Calculated properties

Task: estimate the DD-r2SCAN result for a Sr_Hf-Cu_i pair in monoclinic hafnia (lowest-energy configuration for each charge state) (remark: not checked against measurements).
Answer: relaxation volume ΔV_rel of the 0 charge state 21.0 Å3